{"compound": "gaseous SiFI3", "system": "name: fluorotriiodosilane", "method": "CCSD(T)//ωB97X-D3(BJ)", "ionization energy without geometry relaxation [eV]": 9.60, "IE_ad [eV]": 9.45}